{"formula": "AlCo2U2", "sg": "#127", "xc": "HSEsol", "computed band-gap energy [eV]": 0.00}